* monoclinic VO2 (vanadium dioxide) [P21/c, monoclinic]: HSE06 calculated band gap Eg 2.17 eV; vs measured: band gap 0.7 eV (300 K)
* TlTeF5 [P1]: HSE06 calculated band gap Eg 5.85 eV
* vacancy-ordered double perovskite rubidium hexabromostannate: r2SCAN+rVV10 mean atomic volume 33.0 Å^3/atom
* L12 YTl3: r2SCAN mass per unit volume 11.01 g cm⁻³, energy relative to competing phases -22 meV/atom, cohesive energy (E_coh) 2.89 eV per atom, DOS(EF) 0.49 per eV per atom